Computed values

| formula | symmetry | case | method | result |
|---|---|---|---|---|
| Sr2N2Cl | C2/c | -3% biaxial strain in the (001) plane | r²SCAN | lowest zone-center optical phonon frequency (negative if imaginary) 91.75 cm⁻¹ |
| tetragonal CdNi2Ga | P4/mmm | - | PBEsol | lowest zone-center optical phonon frequency (negative if imaginary) 110.8 cm⁻¹; 300 K lattice-scattering resistivity in the basal plane 8.309 μΩ cm; ρ_ph(300 K) along c 7.774 μΩ cm; λ_e-ph 0.270; electronic mean free path at T = 300 K 11.66 nm |